crystal, symmetry, system, functional, result
Sr₂Si₅N₈, "Pmn2₁, no. 31", "(010) slab, top layer Si, then 2 N", r2SCAN, outward relaxation of surface Si atoms relative to the slab center 0.03 Å
UFe₂B₆, "Immm, no. 71", "neutral V_B, site 4h at 0 0.14 0.5, B-rich", r2SCAN, unrelaxed defect formation energy 1.77 eV; net magnetic moment change Δμ 0.0 Bohr magnetons
MgAuGa, "P6̄2m, no. 189", "(101̄0) slab, top layer Mg, then Au", r2SCAN, outward relaxation of surface Mg atoms relative to the slab center -0.03 Å
Na₂Ni(SeO₄)₂·2H₂O, "P1̄, no. 2", "(011̄) slab, top layer Na, then H", r2SCAN+U, outward relaxation of surface Na atoms relative to the slab center -0.53 Å